DFT results

We ran r²SCAN on the sulfur impurity replacing germanium at site 15, surrounded by 5 Ti and 1 Ge, inside the amorphous Ti0.50(Si,Ge)0.50 film contacting Si0.5Ge0.5 (wide sample 7) and found that its volume change on adding the dopant is 1.54 Å^3, its post-dopant-removal residual energy is 0.0014 eV and its magnitude of the irreversible volume change left after dopant removal is 0.14 Å^3.
When substitutional Se on Ge site 7 (3 Ti, 2 Ge and 1 Si neighbors) in plane 1 of the amorphous Ti0.50(Si,Ge)0.50/Si0.5Ge0.5 contact (wide sample 3) is calculated with r²SCAN, the volume change on adding the dopant is 2.49 Å^3, the post-dopant-removal residual energy is 0.00080 eV and the magnitude of the irreversible volume change left after dopant removal is 0.014 Å^3.